{"formula": "Si₀.₅Ge₀.₅(100)(2×1) with one F per dimer atom", "case": "etch step (*Ge)2(*SiF)GeF → the surface without it + GeF2(g) (GeF2 leaving, with its neighbour's F), cell area 1.22 nm²", "xc": "rev-vdW-DF2//r2SCAN+rVV10", "remark": "r2SCAN+rVV10 missed its lab check on desorption; for the first to leave a perfect terrace; one random arrangement of the alloy", "reaction energy (to the separated products) [eV]": 3.57, "desorption energy of the gaseous product [eV]": 0.72}
{"formula": "dissociation of adsorbed cyclo[CH(O)CHCHCHCH] into adsorbed Cp and O on Ru(101̄5)", "xc": "optB88-vdW//rev-vdW-DF2", "remark": "the same calculation in rev-vdW-DF2 missed its lab check", "activation barrier from the adsorbed reactant [eV]": 0.19}
{"formula": "amorphous InGaZnO₄ with 6.9 OH groups/nm²", "case": "O atom (in HMoO3; bonded to Mo, and to Ga of the surface) of the adsorbed product of the step O-MoO2Cl* + H2O → O-MoO2(OH)* + HCl (earlier: MoO2Cl2 binds at O-H and loses Cl as HCl), surface coverage 0.86 nm⁻²", "xc": "r2SCAN ΔSCF on r2SCAN+rVV10 geometries", "remark": "not checked against measurements; one small patch, and a learned potential made the glass; the surface is metastable, as it has a lower form; the product may have lower forms", "core-level O 1s binding-energy shift (relative to O bonded to Mo in gaseous MoO2Cl2) [eV]": -2.32, "initial-state part of the O 1s shift (relative to O bonded to Mo in gaseous MoO2Cl2) [eV]": -1.17, "final-state (screening) part of the O 1s shift (relative to O bonded to Mo in gaseous MoO2Cl2) [eV]": -1.15}
{"formula": "an extra La atom in hydrogenated amorphous silicon carbonitride (SiCN:H) with 39% H", "case": "charge +2, Fermi level at mid-gap, mean over cells' lowest sites", "xc": "r2SCAN+rVV10 on r2SCAN geometries", "remark": "not checked against measurements; the glass is a bond-switching model; the glass settled further in some cells", "solution energy (against bulk La) [eV]": 0.92, "solution energy (against a free La atom) [eV]": -3.29}
{"formula": "V_O+H complex in a-InGaO with In:Ga = 1:2", "case": "avg. over sites", "xc": "DD-PBE0 + transition-state theory with r2SCAN prefactors", "remark": "a learned potential made the glass; not checked against measurements", "log10 of the lowest-barrier hop's rate per second (charge +1, H moves among the metals, at 100 °C)": -6.0, "log10 of the lowest-barrier hop's rate per second (charge +1, H moves among the metals, at 250 °C)": -0.5, "log10 of the lowest-barrier hop's rate per second (charge +1, H moves among the metals, at 400 °C)": 2.5}
{"formula": "tantalum carbide (Ta₂C)", "sg": "P3̄m1", "case": "W diffusion by exchange with a vacancy, occupying the Ta lattice site, associated with a missing Ta atom", "xc": "PBEsol on r2SCAN geometries", "remark": "not checked against measurements", "solute-vacancy binding energy (positive if they attract) [eV]": 0.15}
{"formula": "amorphous oxide with a metal composition of In:Ga:Zn = 2:1:3", "case": "Zn atom (bonded to 4 O; 1.74 Å from the defect) at an O vacancy holding two H (charge +2; as one H on metal and a hydroxyl; the missing O was bonded to 1 In and 3 Zn; nearest metals Zn at 1.7 Å, Zn at 2.2 Å, Zn at 2.2 Å, In at 2.5 Å and Zn at 3.0 Å)", "xc": "LAK on r2SCAN geometries", "remark": "such values missed their lab check; a learned potential made the glass", "quadrupole coupling C_Q of ⁶⁷Zn [MHz]": 20.5}
{"formula": "the reaction AlH3Cl* + TiCl3* → TiHCl3* + AlH2Cl* on Al-terminated Al3Ti(110)", "xc": "optB88-vdW//rev-vdW-DF2", "remark": "the same calculation in rev-vdW-DF2 missed its lab check; the saddle is only one stage's, and another may be higher; DFT didn't follow the whole path", "activation barrier from the separately adsorbed reactants [eV]": 0.52}
{"formula": "Σ89 (850)[001] symmetric tilt grain boundary in fcc Al", "xc": "r²SCAN", "remark": "not checked against measurements", "work of separation [J/m²]": 1.70}
{"formula": "hydroxylated monoclinic ZrO2(-111), with 4.5 bridging OH per nm²", "case": "reaction MoCl5 → MoCl4* + Cl* at a full inhibitor layer of bis(dimethylamino)dimethylsilane (bound by SiMe2(NMe2)2 + H* → SiC4H12N* + C2H7N; 2.3 per nm²), less one molecule per cell,, 1.33 nm² cell, gas at 10 Pa", "xc": "transition-state theory on optB88-vdW//r2SCAN+rVV10", "remark": "not checked against measurements; from a constrained structure, not a true saddle; in the adsorbed product the ligand only bridges to the surface; other bonds change too; with estimated vibrations", "log10 of the reverse rate constant in s⁻¹ (400 °C)": 8.4}
{"formula": "interstitial Mo atom in phosphosilicate glass with P/Si ratio 1/8", "case": "εF = Eg/2, referenced to the VBM", "xc": "r²SCAN", "remark": "not checked against measurements; the glass is a bond-switching model; no lower charge was tried", "most stable charge state [e]": 0.00}
{"formula": "amorphous Al₂O₃ with 7.2 OH/nm²", "case": "tricarbonyl(trimethylenemethane)ruthenium adsorbed on a full inhibitor layer of acetylacetone (enol) (bound by Hacac + OH* → C5H7O2* + H2O; 3.6 per nm²), less one molecule per cell,, supercell area of 1.11 nm²", "xc": "optB88-vdW//r2SCAN+rVV10", "remark": "not checked against measurements; one patch of a glass that a learned potential made; the slab has a lower form", "molecular adsorption energy (negative if bound) [eV]": -0.61}
{"formula": "substitutional nitrogen impurity (N_O) in amorphous In-Ga-Zn-O of composition In:Ga:Zn = 2:3:1", "case": "O site originally coordinated by two Ga at 1.83 and 1.87 Å and one In at 2.16 Å", "xc": "HSE06 (relaxed in HSE06)", "remark": "a learned potential made the glass; not checked against measurements, and a related check on crystals missed; the RPA puts such levels lower in energy; one site in one model", "transition level below conduction band (+1/-1) [eV]": 1.16}
{"formula": "gas-phase reaction CH3CH2OH + SiF(OSiH3)3 → HF + Si(OSiH3)3(OCH2CH3)", "case": "second reactant: a molecular model of a fluoride; surface modeled: silica", "xc": "PW6B95-D3(BJ)//ωB97X-D3(BJ)", "remark": "not checked against measurements", "activation enthalpy at 298 K (from separated reactants, singlet path) [kJ/mol]": 73.3}
{"formula": "amorphous SiO2 with 4.1 F per nm²", "case": "butanethiol adsorbed, 1.45 nm² cell", "xc": "r2SCAN+rVV10", "remark": "one patch of a glass that a learned potential made; the slab has a lower form", "shortest distance from the molecule's H to the surface's F [Å]": 2.35, "net Bader charge of the adsorbed molecule [e]": 0.04}
{"formula": "hydroxylated monoclinic HfO2(-111), with 2.3 terminal OH and 2.3 bridging OH per nm²", "case": "reaction O-Hf(NEtMe)3* → O-Hf(NEtMe)(NMeCHMe)* + HNEtMe (hydrogen transfer between ligands; following O-H* + Hf(NEtMe)4 → O-Hf(NEtMe)3* + HNEtMe; the grafted Hf is bonded to two O of the surface), 1.31 nm² cell", "xc": "RPBE//r2SCAN+rVV10", "remark": "not checked against measurements", "reaction energy (to the separated products) [eV]": 1.29, "reaction energy (to the separated products, at the best site found) [eV]": 1.15, "reaction energy (to the adsorbed products, before desorption) [eV]": 1.03, "desorption energy of the gaseous product [eV]": 0.26}
{"formula": "EI fragmentation ZrCl₂(NH₂) + e⁻ → [NH₂]⁺ + ZrCl₂ + 2e⁻ (gas phase)", "xc": "CCSD(T)//ωB97X-D3(BJ)", "remark": "not checked against measurements", "thermochemical threshold energy at 0 K [eV]": 15.73}
{"formula": "gaseous SiF2(OSiH3)", "case": "name: difluoro(siloxo)silicon", "xc": "PBE0-D3(BJ)//ωB97X-D3(BJ)", "remark": "not checked against measurements", "vertical ionization energy [eV]": 9.65, "adiabatic ionization energy [eV]": 7.97, "vertical electron affinity [eV]": 1.26, "adiabatic electron affinity [eV]": 2.12, "anion vertical detachment energy [eV]": 3.14}
{"formula": "amorphous In-Ga oxide (In:Ga = 3:1)", "case": "In atom (neighbours O at 2.10, 2.14, 2.16, 2.20, 2.38 and 2.47 Å; nearest metal In at 3.17 Å; 4.55 Å from the defect) at an O vacancy (charge +1; the missing O was bonded to 1 In and 2 Ga; nearest metals Ga at 1.7 Å, In at 2.1 Å, Ga at 2.4 Å, Ga at 2.7 Å and Ga at 3.5 Å)", "xc": "r²SCAN", "remark": "not checked against measurements; a learned potential made the glass; this method's Ga and In couplings were 30 to 70% too small in two measured radicals; the isotropic part lacks core polarization; this form is never the stable one in HSE06", "isotropic ¹¹⁵In hyperfine coupling [MHz]": 76.8, "principal ¹¹⁵In hyperfine value (smallest in size) [MHz]": 74.2, "principal ¹¹⁵In hyperfine value (middle in size) [MHz]": 74.5, "principal ¹¹⁵In hyperfine value (largest in size) [MHz]": 81.6}
{"formula": "diamond cubic Si", "sg": "Fd3̄m", "case": "Ptᵢ, charge 0, atom: Si with 4 Si at 2.31 to 2.52 Å and 1 Pt at 2.40 Å, 2.4 Å from the defect", "xc": "PBEsol ΔSCF on r2SCAN geometries", "remark": "such values missed their lab check; one k-point can split like atoms by about 0.3 eV; the frozen core may make Si's shifts 10 to 20% too large", "core-level Si 2p binding-energy shift (relative to the perfect crystal) [eV]": 0.09}
{"formula": "clean Mo(110) surface", "case": "N atom (bonded to C and N, and to Mo of the surface) of intact adsorbed 1,2,4-triazole, surface coverage 0.89 nm⁻²", "xc": "RPBE ΔSCF on r2SCAN+rVV10 geometries", "remark": "its lab check passed, but had no case like this", "core-level N 1s binding energy (from the Fermi level, calibrated to one measured line) [eV]": 398.72}
{"formula": "B20 RhGe", "sg": "P213", "case": "r2SCAN structure", "xc": "HSE06 + Boltzmann transport with a constant mean free path", "remark": "the same calculation in r2SCAN missed its lab check; the mean Hall coefficient's sign depends on the scattering that is assumed", "ordinary weak-field Hall coefficient at 295 K (negative if electron-like) [×10⁻¹⁰ m³/C]": 26.6}
{"formula": "Co(CO)₃⁺ formation from gas-phase CoF(CO)₃ (e⁻ + CoF(CO)₃ → Co(CO)₃⁺ + F + 2e⁻)", "xc": "ωB97M-V//ωB97X-D3(BJ)", "remark": "not checked against measurements; a ground state's spin is unsure", "thermochemical threshold energy at 0 K [eV]": 11.20}
{"formula": "bare tetragonal W2N(001), of the β-Mo2N type", "case": "reaction RuO4 → RuO3* + O*, 1.46 nm² cell", "xc": "RPBE//r2SCAN+rVV10", "remark": "not checked against measurements; a structure isn't fully relaxed; its electronic state is in doubt; other bonds change too; the product is barely a minimum; the slab has a lower form", "reaction energy (from the separated reactants to the adsorbed products) [eV]": -7.34}